| compound | space group | theory | remark | net spin moment [Bohr magnetons per atom] |
|---|---|---|---|---|
| strontium tin oxide SrSn$_2$O$_5$ | P4$_2$/mnm | DFT-r2SCAN | - | 0.00 |
| Be$_2$CON$_2$ | Pmc2$_1$ | DFT-r2SCAN | - | 0.00 |
| yttrium molybdenum oxide Y$_2$MoO$_6$ | P$\bar{4}$2$_1$m | r2SCAN+rVV10 | - | 0.00 |
| Tc₃ScCu₃PrO₁₂ | R3̄ | r2SCAN+U+rVV10 | 4f moments left out | 0.30 |